## wurtzite magnesium telluride
the study of doping limits (r2SCAN, against HSE06's band edges) results
depth of the n-type pinning level below the bottom of the conduction band: -0.05 eV
p-type doping limit relative to the valence band maximum: 0.14 eV

## wurtz-kesterite Li2ZnSnS4
the study of doping limits (r2SCAN, against HSE06's band edges) results
depth of the n-type pinning level below the bottom of the conduction band: 0.969 eV
p-type doping limit relative to the valence band maximum: 0.89 eV

## trigonal Ca9Sn3O2 (P-3m1)
the study of doping limits (r2SCAN, against HSE06's band edges) results
depth of the n-type pinning level below the bottom of the conduction band: -0.28 eV
p-type doping limit relative to the valence band maximum: -0.42 eV

## monoclinic CuBSeS (Cc)
the study of doping limits (r2SCAN, against HSE06's band edges) results
depth of the n-type pinning level below the bottom of the conduction band: 1.71 eV
p-type doping limit relative to the valence band maximum: -0.88 eV